First-principles data

DFT-LDA predicts that HfTi3Si2Ge2 in Pm (at 4.5 GPa) has an average volume per atom of 15 Å3/atom.
PET-OMAD-S+D3(BJ) (machine-learned potential) gives Cs2PbSnI6 in Pmc21 an average volume per atom of 40 Å3/atom.